DFT-PBE gives orthorhombic In5P4As [Imm2, #44] (-1.5% uniaxial strain along [010]) a strain energy of 1.589 meV atom⁻¹ and a σ_uniaxial (tensile > 0) of -1.247 GPa.